Calculated properties

* MoO(PO$_{4}$) in P4/n: HSE calculated band gap 2.7 eV
* Nb$_{2}$Mn$_{3}$Co in P6$_{3}$/mmc: r²SCAN volume 14 Å³/atom